Crystal, Symmetry, Case, Theory, Remark, Result
monoclinic ZrO2, P21/c, "Cl on O's site next to Sc on Zr's site, charge +1, spin 1/2, on the O site with 3 Zr at a mean 2.09 Å, about C1 symmetry, nucleus: Zr with 6 O at 2.03 to 2.28 Å and 1 Cl at 2.54 Å, 4.92 Å from the atom with the most spin", DFT-HSE06, this charge is never the stable one, ⁹¹Zr nuclear quadrupole coupling constant (NQCC) -38.5 MHz; asymmetry of the EFG tensor 0.42; spin-up minus spin-down electron count in the atom's Voronoi cell 0.014 electrons; s-orbital spin population in the atom's PAW sphere 0.002 electrons; local p-channel spin population (PAW-sphere projection) 0.002 electrons; Nd↑ − Nd↓ in the atom's PAW sphere 0.005 electrons
HfZrO4, Pc, "La on Hf's site next to Si on Hf's site, polar orthorhombic phase, Hf and Zr in alternate (001) planes, charge 0, spin 1/2, about C1 symmetry, nucleus: Zr with 7 O at 2.05 to 2.26 Å, 2.26 Å from the atom with the most spin", DD-PBE0 on HSE06 geometries, "a lower, rearranged state exists", ⁹¹Zr nuclear quadrupole coupling constant (NQCC) -42.0 MHz; spin-up minus spin-down electron count in the atom's Voronoi cell -0.011 electrons